Computed values

r²SCAN predicts that an O atom (bonded to 2 In and 1 Ga; to 2 In, 1 Ga and 1 Zn without the defect; 3.10 Å from the defect) at an O vacancy (charge +2; the missing O was bonded to 2 Ga and 1 Zn; nearest metals Zn at 1.7 Å, Ga at 2.6 Å, Ga at 2.8 Å, Ga at 3.6 Å and Ga at 3.7 Å) in a-InGaZnO$_4$ (low density, 5.24 g/cc) (remark: not checked against measurements; a learned potential made the glass; includes a lasting rearrangement of the glass; without the cell's charged background, about 0.2 eV higher per unit of positive charge; with the core hole its sign may differ) has an initial-state O 1s core-level binding energy shift relative to the O average in the defect-free film of -0.19 eV and an initial-state chemical shift of the O 1s XPS binding energy from the same atom's defect-free value of 0.03 eV.